Computed values

PtCu₅ intermetallic [Cmmm, No. 65], (010) surface plane, film 5.4 angstroms in thickness; MACE-MPA-0 (machine-learned potential); γ_surf 1.45 J/m²
InTeI [P2₁/c, No. 14], nanosheet, number of layers: 2; HSE06@PBE; computed direct gap Eg,dir 2.080 eV
yttrium scandium indium nitride YSc₃In₂N₆ [C2/m, No. 12]; DFT (PBEsol); harmonic mean of the directional hole effective masses 0.502 m₀; Hill shear modulus 120.2 GPa; Young's modulus E in the Hill approximation 297.9 GPa
(110) B2 nickel monoaluminide surface, film 10.0 angstroms in thickness; DFT (PBE) (remark: doubtful: it includes the strain energy of another functional's geometry); γ_surf 1.48 J/m²